DFT results

Within r²SCAN+rVV10, Pca2₁ HfO2 with 3.12% Sn on the cation sites (zero stress, one Hf31SnO64 SQS supercell, coherent switching path through the t-phase) (remark: not checked against measurements) is found to have a ferroelectric switching barrier of 83.8 meV per formula unit, a relative energy of the reversed state (initial state = 0, dopants not redistributed) of 0.0 meV per formula unit and a switched charge density along c divided by two (Ps) of 53.4 μC/cm².
the gas-phase reaction GeCl3(NEtMe) → GeCl3 + NEtMe was studied in a collision-limit estimate on ωB97M-V//PBE0-D3(BJ) (remark: not checked against measurements), where its upper-bound log10 k(p→∞) at 200 °C, with k in s⁻¹ equals -12.8, its upper-bound log10 k(p→∞) at 300 °C, with k in s⁻¹ equals -7.1 and its upper-bound log10 k(p→∞) at 400 °C, with k in s⁻¹ equals -3.1.
the gas-phase dissociative ionization e⁻ + Hf(CH2SiMe3)Cl3 → HfCl3⁺ + CH2SiMe3 + 2 e⁻ was studied in r²SCAN-D4//ωB97X-D3(BJ) (remark: not checked against measurements), where its thermodynamic threshold energy at 0 K equals 11.14 eV.
Within transition-state theory on HSE06-D3(BJ)//r²SCAN+rVV10, the reaction SiCl2(g) + H* → SiHCl2* (insertion in a surface bond) at a surface Ge atom next to Ge on H-covered Si(001)-2×1 (2.36 nm² cell) (remark: not checked against measurements) is found to have a log10 of the rate constant in s⁻¹ from the adsorbed state at 800 °C of 10.0 and a log10 of the rate constant in s⁻¹ from the adsorbed state at 1000 °C of 10.5.
the reaction ReBr2(g) → ReBr(g) + Br(g) was studied in PBE0-D3(BJ)//ωB97X-D3(BJ) (remark: not checked against measurements; a ground state's spin is unsure), where its bond dissociation energy at 0 K equals 4.12 eV.
C15 KBi2 (r²SCAN geometry) was studied in r²SCAN + spin-orbit coupling + Boltzmann transport with a constant relaxation time (remark: the same calculation in r2SCAN missed its lab check on Hall coefficients for a constant mean free path; without dispersion, so weakly bound layers or chains may lie too far apart), where its ordinary Hall effect (OHE) coefficient at 295 K (weak field, negative for electrons) equals -1.10 ×10⁻¹⁰ m³/C.
Within r²SCAN+rVV10, H2O adsorbed on bare Cu(100) (coverage 0.99 per nm², intact) is found to have a total Bader charge summed over the adsorbate atoms, net of nuclear charge of 0.01 e and a ΔWF on adsorption of -0.45 eV.
Within r²SCAN + spin-orbit coupling, RbCu4S3 [P4/mmm, No. 123] (r²SCAN geometry) is found to have a mean Fermi velocity vF of 2.69 ×10⁵ m/s.